| compound | symmetry | theory | formation enthalpy [eV atom⁻¹] | observed |
|---|---|---|---|---|
| Br2Pt | Pnnm, no. 58 | r2SCAN+rVV10 | -0.23 | Br2Pt (phase not stated): formation enthalpy -82 kJ/mol (298 K) |
| AcGeMn | Pnma, no. 62 | DFT-r2SCAN | -0.54 | - |